Relaxed structures from a DFT study of interstitial O near the interface of amorphous HfO2 on amorphous InGaZn4O7

They can include metastable forms and reference structures, such as a clean host or a free molecule. Learned potentials proposed many of the starting structures, and made any amorphous part.

A periodic cell (Ga11Hf40In11O158Zn44), relaxed in r2SCAN:
264
Lattice="11 0 0 0 11 0 0 0 26.5684" pbc="T T T"
O 4.782 8.573 0.285
O 3.049 6.672 0.571
O 0.03 7.102 0.575
O 6.197 8.633 0.739
O 9.469 9.287 0.773
In 1.381 2.595 0.912
Zn 7.309 6.906 1.104
Zn 10.992 10.645 1.084
O 1.862 9.927 1.184
O 6.026 5.494 1.263
O 1.773 4.609 1.404
O 5.159 10.946 1.445
Zn 5.683 1.841 1.52
Zn 2.763 8.325 1.584
In 7.99 10.652 1.713
Zn 3.275 0.073 2.049
Zn 4.248 5.839 1.991
Zn 10.081 7.833 2.175
O 10.88 2.822 2.281
O 9.808 0.419 2.428
O 5.013 3.396 2.421
O 2.495 1.762 2.522
O 7.326 1.5 2.697
O 8.553 4.066 2.727
Zn 6.656 4.301 2.746
O 8.322 7.178 2.727
Zn 5.321 9.199 2.785
Ga 9.159 2.317 2.867
O 4.136 7.733 2.874
Zn 1.265 4.987 3.193
O 7.03 9.831 3.446
Zn 0.797 1.923 3.748
O 3.315 5.406 3.683
O 0.016 6.379 3.667
In 3.569 3.194 3.802
O 10.213 8.991 3.881
O 4.065 10.528 3.899
In 8.892 5.631 4.115
Zn 5.966 0.483 4.163
Zn 8.204 8.646 4.436
Zn 10.02 10.905 4.411
O 2.131 8.363 4.539
O 9.843 1.898 4.639
O 1.652 3.508 4.575
O 6.881 4.944 4.631
Ga 3.525 7.009 4.627
Ga 0.369 7.845 4.761
O 1.271 0.309 5.016
O 4.977 2.11 4.983
Ga 2.737 10.064 5.071
Zn 6.29 3.402 5.528
O 8.192 7.177 5.663
O 4.968 7.424 5.695
O 9.951 4.964 5.885
Zn 0.949 4.71 5.966
O 8.868 10.389 5.968
Zn 6.424 6.188 6.117
Zn 9.506 3.071 6.16
O 6.034 10.895 6.197
O 2.297 6.111 6.306
Ga 1.125 1.361 6.56
O 0.041 7.903 6.565
Zn 4.639 1.247 6.69
Zn 5.357 9.059 6.655
Ga 7.691 0.512 6.845
O 7.691 2.45 6.753
O 3.334 9.616 6.797
O 5.288 4.533 6.929
O 0.397 2.991 6.977
Zn 10.146 9.582 7.24
O 2.808 1.2 7.349
In 9.406 6.573 7.315
Zn 3.638 5.298 7.494
Zn 1.896 7.617 7.583
O 0.095 0.275 7.66
O 7.591 5.526 7.987
O 6.316 8.378 8.284
O 5.196 1.997 8.443
In 6.547 3.64 8.417
Ga 2.651 10.499 8.389
O 7.696 0.266 8.667
Zn 0.606 3.889 8.738
O 10.669 5.594 8.728
O 9.384 8.422 8.691
O 1.492 9.092 8.802
O 2.566 4.158 8.909
O 3.465 6.896 8.852
Zn 3.297 2.36 9.15
Ga 0.221 0.935 9.381
Zn 4.609 8.377 9.368
O 4.182 10.272 9.539
Zn 5.752 0.539 9.551
In 6.705 6.458 9.604
In 7.694 9.352 9.735
O 2.021 0.785 9.785
O 10.619 2.586 9.809
O 5.331 4.888 10.052
In 10.933 8.951 10.227
O 10.097 10.884 10.346
Zn 8.289 1.352 10.371
O 7.358 3.107 10.395
In 3.284 5.511 10.453
Ga 10.269 5.931 10.464
O 6.024 8.013 10.806
O 8.414 6.121 10.876
O 4.048 2.109 11.008
O 6.904 10.998 11.036
O 0.521 7.144 11.054
Zn 5.565 3.334 11.354
O 8.917 8.871 11.454
In 3.332 10.998 11.475
Zn 8.411 4.261 11.614
O 10.418 4.558 11.712
Zn 10.765 2.621 11.759
O 1.595 9.821 11.908
O 2.282 4.601 12.089
O 3.699 6.897 12.1
Zn 2.05 7.976 12.149
Zn 9.418 10.616 12.207
O 9.081 1.59 12.273
Zn 2.744 2.671 12.388
Zn 8.3 7.399 12.524
Ga 5.165 7.958 12.524
O 4.712 9.749 12.558
Zn 6.39 10.783 12.891
O 1.016 1.843 12.975
Zn 0.579 5.445 13.055
O 5.149 4.01 13.159
O 3.724 0.955 13.433
O 6.536 7.039 13.392
O 8.188 4.108 13.55
Zn 3.498 5.135 13.599
Zn 1.054 10.878 13.663
O 6.548 1.609 13.76
Ga 8.277 2.273 13.836
O 1.388 7.129 13.761
O 9.54 6.684 13.869
O 10.21 9.985 13.853
Zn 6.49 5.095 13.954
Zn 10.749 8.137 14.3
O 7.163 9.601 14.26
O 2.963 3.216 14.403
O 10.945 4.29 14.636
Zn 4.081 10.275 14.565
Hf 4.817 2.237 14.66
O 4.518 8.229 14.724
O 2.187 9.743 14.872
Hf 1.146 2.709 14.986
O 9.318 1.542 15.168
Hf 9.289 5.276 15.329
Hf 8.742 10.344 15.345
O 3.125 5.77 15.424
Hf 2.581 7.728 15.4
Hf 6.501 7.856 15.504
O 0.987 0.874 15.6
O 7.266 5.905 15.591
O 4.772 0.694 16.01
O 5.131 3.77 16.029
O 0.645 7.965 16.14
O 8.464 8.365 16.1
O 8.221 3.78 16.241
O 7.541 0.475 16.534
O 10.247 10.021 16.603
O 1.85 3.319 16.822
Hf 1.311 10.285 16.848
O 5.393 6.565 17.015
O 5.876 9.105 17.001
Hf 3.417 4.625 17.089
O 9.826 6.041 17.116
Hf 8.752 2.07 17.209
O 2.899 8.765 17.183
Hf 6.618 4.726 17.369
Hf 10.084 8.052 17.43
Hf 5.851 0.066 17.653
O 1.952 0.688 18.089
O 10.274 3.52 18.08
Hf 4.471 7.925 18.182
O 10.166 1.038 18.299
O 7.266 2.855 18.328
O 2.99 6.203 18.299
Hf 0.927 2.299 18.532
O 4.907 4.253 18.497
O 0.323 9.395 18.636
O 7.709 5.809 18.753
O 8.764 8.662 18.915
O 7.506 0.268 19.001
O 4.726 9.879 18.963
O 5.098 1.482 19.214
Hf 9.588 5.102 19.196
O 2.335 3.771 19.254
O 0.324 6.838 19.342
Hf 9.38 10.6 19.572
O 5.676 7.427 19.805
Hf 4.212 3.212 20.088
Hf 1.888 5.669 20.065
Hf 7.228 1.975 20.288
Hf 7.699 7.67 20.289
Hf 1.08 8.752 20.348
O 8.658 3.638 20.401
O 0.648 1.983 20.544
O 2.803 7.582 20.56
O 2.409 10.289 20.595
Hf 4.368 10.953 20.567
O 8.996 1.121 20.84
O 10.972 4.661 20.757
O 9.027 6.399 20.947
O 5.921 3.371 21.131
O 10.898 10.332 21.058
O 3.356 1.645 21.236
O 3.639 5.027 21.153
O 8.395 9.508 21.305
O 6.195 0.496 21.421
Hf 10.024 2.728 21.591
Hf 4.732 7.368 21.625
Hf 1.588 0.688 21.871
O 4.74 9.428 21.895
O 10.992 7.982 22.071
O 6.743 7.98 22.151
O 1.462 5.969 22.303
Hf 10.294 5.881 22.461
O 5.806 5.862 22.587
O 7.92 2.514 22.714
Hf 6.652 10.032 22.697
Hf 9.957 9.842 22.882
O 10.844 1.167 22.962
O 1.843 3.305 23.046
Hf 6.602 4.057 22.977
Hf 3.059 4.747 23.114
O 1.569 9.765 23.058
O 10.371 3.932 23.231
O 3.598 7.215 23.308
O 8.333 5.47 23.443
Hf 1.582 7.748 23.474
O 4.683 3.503 23.649
O 8.338 10.861 23.589
O 8.87 8.246 23.804
O 2.274 0.998 23.874
Hf 7.155 7.057 24.059
O 5.806 0.59 24.226
Hf 0.586 2.484 24.512
O 0.074 6.722 24.487
O 6.015 8.868 24.503
Hf 7.825 1.515 24.656
Hf 4.004 1.939 24.832
O 10.829 9.611 24.818
Zn 9.198 4.162 24.937
O 2.626 5.659 24.896
O 7.232 3.572 24.984
O 9.588 2.121 25.141
O 5.655 6.064 25.179
O 2.402 8.482 25.237
Hf 1.812 10.448 25.15
Hf 4.034 7.165 25.402
O 3.707 0.036 25.732
O 2.413 2.866 25.664
Hf 9.839 8.043 25.692
O 0.059 4.132 25.792
O 8.168 6.94 25.92
Hf 5.612 10.345 25.962
O 0.75 0.885 26.197
O 5.169 2.506 26.32
Zn 5.923 4.337 26.26
O 7.378 0.325 26.369
Hf 1.217 5.669 26.399

A periodic cell (Ga11Hf40In11O158Zn44, charge -2), relaxed in r2SCAN:
264
Lattice="11 0 0 0 11 0 0 0 26.5684" pbc="T T T"
O 4.484 8.656 0.047
O 3.086 6.531 0.547
O 0.005 7.01 0.551
O 9.692 9.279 0.732
In 1.466 2.577 0.89
O 6.835 9.057 0.908
Zn 7.308 7.157 1.089
O 1.915 9.973 1.117
Zn 0.064 10.665 1.125
O 6.147 5.597 1.252
Zn 2.947 8.383 1.326
O 1.744 4.582 1.431
O 5.126 0.021 1.482
Zn 5.77 1.894 1.479
In 8.048 10.618 1.652
Zn 4.327 5.803 1.936
Zn 3.279 0.059 2.11
O 10.894 2.688 2.171
Zn 10.118 7.862 2.162
O 7.476 1.589 2.41
O 5.065 3.484 2.417
Zn 5.563 9.182 2.449
O 9.842 0.328 2.47
O 2.529 1.785 2.545
O 8.647 4.116 2.741
Zn 6.756 4.356 2.69
O 4.272 7.814 2.74
Ga 9.179 2.321 2.769
O 8.362 7.226 2.777
Zn 1.383 5.088 3.217
O 7.017 9.943 3.589
Zn 0.788 1.965 3.738
O 3.373 5.493 3.677
O 0.049 6.366 3.714
In 3.607 3.209 3.779
O 10.237 8.973 3.938
O 3.956 10.523 3.955
In 8.923 5.657 4.123
Zn 5.763 0.262 4.307
Ga 3.691 7.178 4.416
Zn 8.185 8.627 4.387
Zn 9.986 10.908 4.415
O 9.844 1.932 4.587
O 1.686 3.539 4.558
O 6.897 4.936 4.628
O 2.166 8.326 4.571
Ga 0.394 7.826 4.8
O 1.22 0.305 5.042
O 4.985 2.07 4.976
Ga 2.668 10.053 5.128
Zn 6.287 3.388 5.488
O 8.173 7.193 5.69
O 4.97 7.436 5.696
O 9.904 4.949 5.914
Zn 0.887 4.659 5.973
O 8.882 10.465 6.026
Zn 9.457 3.051 6.111
Zn 6.422 6.179 6.097
O 5.966 10.878 6.342
O 2.13 6.002 6.52
Ga 1.098 1.332 6.586
O 0.017 7.913 6.599
Zn 4.598 1.292 6.722
Zn 5.302 9.037 6.721
O 7.654 2.446 6.766
O 3.285 9.609 6.845
Ga 7.651 0.517 6.882
O 5.27 4.516 6.918
O 0.336 2.94 6.985
Zn 10.105 9.572 7.25
In 9.385 6.566 7.324
O 2.781 1.204 7.388
Zn 3.608 5.258 7.473
O 0.176 0.187 7.727
Zn 1.821 7.529 7.683
O 7.568 5.52 8.009
O 6.292 8.359 8.332
In 6.532 3.639 8.415
Ga 2.604 10.468 8.422
O 5.179 2.005 8.479
O 7.684 0.263 8.707
Zn 0.591 3.884 8.725
O 10.636 5.582 8.75
O 9.359 8.418 8.723
O 3.498 6.864 8.895
O 1.516 9.016 8.903
O 2.543 4.118 8.957
Zn 3.274 2.333 9.184
Ga 0.214 0.919 9.422
Zn 4.579 8.371 9.428
Zn 5.732 0.526 9.562
In 6.669 6.453 9.618
O 4.165 10.265 9.564
O 2.011 0.757 9.832
O 10.61 2.573 9.815
In 7.667 9.34 9.768
O 5.329 4.86 10.073
In 10.903 8.933 10.258
Zn 8.269 1.334 10.4
O 7.348 3.088 10.403
O 10.086 10.875 10.387
In 3.284 5.479 10.466
Ga 10.234 5.913 10.482
O 8.382 6.109 10.894
O 6.009 7.998 10.852
O 4.04 2.086 11.037
O 0.474 7.123 11.101
O 6.876 10.986 11.063
Zn 5.56 3.307 11.366
O 8.896 8.864 11.482
In 3.321 10.975 11.503
Zn 8.381 4.244 11.624
O 10.386 4.536 11.723
Zn 10.736 2.607 11.769
O 1.583 9.794 11.935
O 2.256 4.588 12.094
O 3.688 6.871 12.126
Zn 2.035 7.947 12.164
Zn 9.399 10.604 12.244
O 9.058 1.572 12.302
Zn 2.717 2.657 12.386
Zn 8.281 7.384 12.542
Ga 5.145 7.939 12.575
O 4.704 9.734 12.58
Zn 6.38 10.768 12.921
O 0.997 1.814 12.961
Zn 0.555 5.436 13.056
O 5.128 3.993 13.165
O 6.531 7.017 13.416
O 3.702 0.927 13.456
O 8.16 4.084 13.553
Zn 3.472 5.117 13.605
Zn 1.049 10.843 13.673
O 6.529 1.601 13.778
O 1.384 7.104 13.782
Ga 8.263 2.253 13.877
O 9.537 6.654 13.866
O 10.204 9.951 13.875
Zn 6.463 5.074 13.971
Zn 10.741 8.102 14.333
O 7.173 9.584 14.268
O 2.934 3.192 14.386
O 10.925 4.255 14.616
Zn 4.073 10.256 14.588
Hf 4.791 2.227 14.668
O 4.519 8.205 14.721
O 2.186 9.703 14.875
Hf 1.12 2.673 14.978
O 9.333 1.521 15.188
Hf 9.267 5.235 15.316
O 3.117 5.741 15.429
Hf 2.585 7.698 15.424
Hf 8.751 10.305 15.377
Hf 6.51 7.837 15.53
O 0.988 0.83 15.577
O 7.256 5.877 15.597
O 4.759 0.685 16.019
O 5.099 3.753 16.033
O 8.47 8.332 16.108
O 8.194 3.733 16.221
O 0.654 7.932 16.157
O 7.531 0.463 16.518
O 10.256 9.976 16.633
O 1.831 3.29 16.794
Hf 1.317 10.263 16.856
O 5.399 6.584 17.011
O 5.877 9.112 17.001
Hf 3.39 4.606 17.111
O 9.814 6.007 17.076
Hf 8.733 2.05 17.242
O 2.911 8.777 17.181
Hf 6.617 4.717 17.378
Hf 10.122 7.998 17.48
Hf 5.85 0.077 17.66
O 1.956 0.684 18.068
O 10.263 3.499 18.056
Hf 4.474 7.928 18.194
O 10.185 1.017 18.284
O 7.261 2.885 18.343
O 2.979 6.222 18.27
Hf 0.919 2.289 18.522
O 4.901 4.277 18.491
O 7.715 5.809 18.721
O 0.366 9.358 18.655
O 8.763 8.678 18.897
O 7.534 0.332 18.978
O 4.739 9.888 18.967
O 5.087 1.495 19.188
O 2.339 3.797 19.187
Hf 9.604 5.112 19.173
O 0.248 6.768 19.221
Hf 9.382 10.604 19.583
O 5.678 7.434 19.801
Hf 1.852 5.676 20.05
Hf 4.21 3.231 20.085
Hf 7.249 2.014 20.333
Hf 7.698 7.697 20.294
O 8.69 3.653 20.384
Hf 1.129 8.826 20.393
O 0.676 1.994 20.524
O 2.801 7.588 20.522
O 2.425 10.35 20.582
Hf 4.388 10.989 20.563
O 10.991 4.662 20.724
O 9.024 1.142 20.832
O 9.022 6.413 20.92
O 5.919 3.429 21.093
O 3.585 4.996 21.145
O 10.912 10.372 21.06
O 3.381 1.678 21.241
O 8.386 9.529 21.266
O 6.204 0.532 21.41
Hf 10.059 2.755 21.578
Hf 4.729 7.393 21.637
Hf 1.613 0.729 21.913
O 4.755 9.461 21.873
O 0.003 8.002 22.024
O 6.741 8.001 22.139
O 1.456 5.966 22.26
Hf 10.262 5.909 22.474
O 7.872 2.551 22.636
O 5.77 5.884 22.552
Hf 6.642 10.058 22.715
O 10.844 1.175 22.945
Hf 9.947 9.87 22.876
O 1.764 3.228 22.958
Hf 6.576 4.089 22.97
O 1.663 9.749 23.025
Hf 2.975 4.671 23.097
O 10.343 3.964 23.208
O 3.603 7.354 23.31
O 8.303 5.493 23.403
Hf 1.572 7.74 23.46
O 8.336 10.904 23.546
O 4.651 3.492 23.605
O 8.883 8.266 23.756
O 2.28 0.993 23.895
Hf 7.166 7.091 24.07
O 5.794 0.602 24.207
O 0.005 6.694 24.408
Hf 0.574 2.447 24.531
O 6.117 8.906 24.482
Hf 7.787 1.52 24.661
O 10.827 9.642 24.74
Hf 4.067 1.908 24.848
O 2.539 5.691 24.788
Zn 9.204 4.16 24.92
O 7.239 3.597 24.956
O 9.58 2.123 25.097
O 5.653 6.092 25.152
Hf 1.856 10.421 25.193
O 2.172 8.379 25.29
Hf 4.01 7.2 25.397
O 2.432 2.905 25.615
O 3.736 0.051 25.724
Hf 9.885 8.045 25.66
O 0.065 4.113 25.764
O 8.197 6.972 25.889
Hf 5.647 10.236 26.059
O 0.77 0.894 26.164
O 7.38 0.421 26.316
O 5.166 2.611 26.322
Zn 5.971 4.422 26.253
Hf 1.233 5.634 26.394

A periodic cell (Ga11Hf40In11O158Zn44, charge +1, net moment 1 μB), relaxed in HSE06:
264
Lattice="11 0 0 0 11 0 0 0 26.5684" pbc="T T T"
O 4.353 8.61 0.218
O 10.957 7.092 0.537
O 2.937 6.471 0.679
In 1.447 2.459 0.875
O 6.775 8.854 0.9
O 9.723 9.456 0.85
Zn 7.393 7.009 1.087
Zn 0.175 10.748 1.061
O 6.18 5.496 1.301
Zn 5.95 1.729 1.411
O 1.272 4.429 1.466
Zn 2.833 8.331 1.534
O 1.866 9.946 1.517
O 5.176 10.932 1.516
In 7.971 10.409 1.565
O 10.871 1.511 2.049
Zn 4.435 5.984 1.975
Zn 3.336 0.032 2.191
Zn 10.193 7.865 2.191
O 7.822 1.341 2.268
O 2.627 1.828 2.48
O 5.341 3.2 2.455
Zn 5.547 9.051 2.495
O 8.869 4.042 2.694
Zn 6.889 4.295 2.699
Ga 9.295 2.287 2.768
O 8.455 7.176 2.764
O 4.227 7.747 2.907
Zn 1.485 5.121 3.218
O 3.469 5.362 3.61
O 7.048 9.878 3.557
Zn 0.991 1.8 3.74
In 3.752 3.169 3.72
O 0.125 6.456 3.657
O 10.261 9.12 3.914
O 3.985 10.545 4.03
In 9.039 5.639 4.118
Zn 5.793 0.163 4.388
O 1.737 3.486 4.437
Zn 8.229 8.619 4.429
O 9.954 1.828 4.508
O 7.069 4.839 4.602
Ga 3.609 6.981 4.638
O 2.186 8.31 4.585
Zn 10.148 10.892 4.739
Ga 0.402 7.901 4.778
O 5.051 2.05 5.001
O 1.272 0.26 5.107
Ga 2.733 9.985 5.181
Zn 6.39 3.332 5.523
O 8.285 7.136 5.659
O 5.051 7.351 5.717
Zn 1.057 4.647 5.911
O 10.05 4.92 5.855
Zn 9.581 3.021 6.104
Zn 6.525 6.109 6.082
O 8.899 10.369 6.119
O 2.401 6.06 6.249
O 6.017 10.825 6.377
O 0.086 7.893 6.58
Ga 1.194 1.316 6.657
Zn 4.684 1.296 6.748
O 7.781 2.389 6.741
Zn 5.363 8.954 6.757
Ga 7.694 0.477 6.945
O 0.478 2.964 6.929
O 5.364 4.482 6.895
O 3.292 9.459 6.893
In 9.464 6.534 7.323
O 2.867 1.094 7.389
Zn 10.199 9.535 7.377
Zn 3.715 5.28 7.498
Zn 1.998 7.646 7.554
O 0.108 0.277 7.718
O 7.632 5.507 7.992
In 6.576 3.649 8.441
O 6.346 8.328 8.366
O 5.242 2.007 8.493
Ga 2.667 10.439 8.474
Zn 0.645 3.872 8.726
O 10.677 5.553 8.74
O 7.699 0.244 8.754
O 9.393 8.366 8.755
O 1.454 9.077 8.841
O 2.614 4.136 8.896
O 3.487 6.882 8.853
Zn 3.328 2.342 9.207
Ga 0.249 0.908 9.45
Zn 4.634 8.34 9.467
Zn 5.745 0.516 9.604
In 6.745 6.451 9.611
O 4.193 10.236 9.601
O 2.053 0.765 9.821
O 10.697 2.578 9.821
In 7.708 9.332 9.804
O 5.348 4.897 10.03
In 10.931 8.928 10.294
Zn 8.249 1.349 10.44
O 7.361 3.12 10.412
O 10.121 10.86 10.393
In 3.299 5.503 10.452
Ga 10.271 5.916 10.468
O 8.424 6.116 10.887
O 6.059 7.978 10.859
O 4.066 2.089 11.045
O 0.51 7.121 11.084
O 6.902 10.975 11.092
Zn 5.562 3.349 11.367
O 8.925 8.86 11.494
In 3.329 10.985 11.532
Zn 8.415 4.269 11.647
O 10.413 4.557 11.726
Zn 10.76 2.629 11.776
O 1.597 9.818 11.942
O 2.292 4.607 12.076
O 3.698 6.915 12.069
Zn 2.046 7.965 12.178
Zn 9.412 10.617 12.239
O 9.074 1.602 12.297
Zn 2.743 2.68 12.406
Zn 8.287 7.384 12.555
Ga 5.158 7.952 12.557
O 4.702 9.737 12.588
Zn 6.359 10.788 12.94
O 1.015 1.848 12.986
Zn 0.534 5.472 13.084
O 5.136 4.019 13.167
O 6.519 7.041 13.435
O 3.719 0.947 13.458
O 8.17 4.113 13.575
Zn 3.478 5.13 13.605
Zn 1.037 10.876 13.695
O 6.535 1.622 13.782
O 1.373 7.145 13.793
Ga 8.261 2.282 13.861
O 9.534 6.675 13.903
O 10.188 9.991 13.886
Zn 6.476 5.093 13.99
Zn 10.729 8.142 14.344
O 7.15 9.605 14.294
O 2.947 3.213 14.42
Zn 4.055 10.272 14.612
Hf 4.801 2.243 14.672
O 10.918 4.292 14.659
O 4.489 8.231 14.754
O 2.16 9.745 14.913
Hf 1.122 2.709 14.985
O 9.287 1.548 15.195
Hf 9.269 5.281 15.373
O 3.098 5.78 15.416
Hf 2.553 7.737 15.44
Hf 8.723 10.352 15.373
Hf 6.479 7.866 15.532
O 0.962 0.882 15.611
O 7.255 5.918 15.625
O 4.755 0.712 16.029
O 5.108 3.791 16.023
O 8.452 8.375 16.126
O 0.618 7.971 16.185
O 8.186 3.787 16.258
O 7.513 0.486 16.546
O 10.227 10.033 16.628
O 1.803 3.339 16.821
Hf 1.285 10.309 16.878
O 5.362 6.587 17.025
O 5.852 9.119 17.019
Hf 3.378 4.637 17.073
Hf 8.709 2.079 17.235
O 9.799 6.059 17.171
O 2.871 8.796 17.214
Hf 6.572 4.737 17.371
Hf 10.055 8.083 17.465
Hf 5.834 0.079 17.66
O 1.918 0.73 18.094
O 10.222 3.522 18.085
Hf 4.439 7.943 18.198
O 10.139 1.06 18.314
O 2.952 6.221 18.269
O 7.247 2.899 18.357
Hf 0.895 2.337 18.527
O 4.855 4.26 18.475
O 0.261 9.454 18.685
O 7.641 5.83 18.761
O 8.716 8.713 18.931
O 7.506 0.323 19.001
O 4.727 9.894 18.977
O 5.085 1.504 19.219
O 2.299 3.802 19.242
Hf 9.496 5.091 19.187
O 0.354 6.936 19.401
Hf 9.37 10.634 19.576
O 5.633 7.448 19.831
Hf 1.883 5.712 20.049
Hf 4.168 3.244 20.074
Hf 7.184 1.986 20.316
Hf 7.646 7.706 20.284
O 8.601 3.669 20.45
Hf 1.044 8.768 20.375
O 2.811 7.631 20.519
O 2.378 10.318 20.541
Hf 4.338 10.989 20.55
O 0.606 2.02 20.551
O 10.933 4.684 20.717
O 8.97 1.137 20.872
O 9.026 6.452 20.854
O 5.884 3.433 21.094
O 3.609 5.069 21.125
O 10.864 10.368 21.112
O 3.304 1.673 21.179
O 8.332 9.537 21.329
O 6.156 0.504 21.413
Hf 9.984 2.738 21.597
Hf 4.667 7.463 21.639
Hf 1.564 0.693 21.812
O 4.693 9.481 21.917
O 10.904 8.037 22.109
O 6.694 7.977 22.156
Hf 10.296 5.914 22.342
O 1.435 6.043 22.26
O 7.807 2.511 22.712
O 5.612 5.898 22.681
Hf 6.591 10.059 22.726
Hf 6.631 4.128 22.887
Hf 9.785 9.917 22.88
O 10.892 1.282 23.002
O 1.707 9.765 23.01
O 1.956 3.497 23.09
Hf 3.234 4.929 23.136
O 10.326 3.966 23.22
O 8.266 5.601 23.268
O 3.51 7.243 23.335
Hf 1.478 7.76 23.496
O 8.23 10.99 23.603
O 4.744 3.532 23.667
O 2.365 1.089 23.764
O 8.701 8.4 23.895
Hf 7.05 7.094 24.1
O 5.712 0.586 24.156
Hf 0.764 2.63 24.4
O 10.914 6.721 24.462
O 5.929 8.846 24.497
O 10.819 9.612 24.694
Hf 7.459 1.564 24.754
Hf 4.073 1.919 24.802
O 7.375 3.74 24.91
Zn 9.191 4.553 24.859
O 2.463 5.711 24.892
Hf 1.846 10.48 24.978
O 9.562 1.945 25.086
O 5.56 6.136 25.271
O 2.179 8.467 25.278
Hf 3.88 7.203 25.503
Hf 9.825 8.09 25.648
O 3.676 0.055 25.715
O 2.532 2.905 25.71
O 10.988 4.087 25.705
O 8.251 6.8 25.855
O 0.82 0.913 26.03
O 5.532 2.433 26.142
Hf 5.512 10.122 26.093
Zn 6.038 4.411 26.22
O 7.271 0.181 26.257
O 9.043 2.15 26.268
Hf 1.112 5.622 26.433
